Simulation summary

We ran PET-OMat-S (machine-learned potential) on the (110) surface of L10 FeNi in P4/mmm (8.7 Å film) and found that its surface energy per unit area is 2.48 J/m2.

When the (11-20) surface of wurtzite BP in P63mc (14.4 Å film) is calculated with PBEsol, the CBM depth below vacuum is 4.49 eV.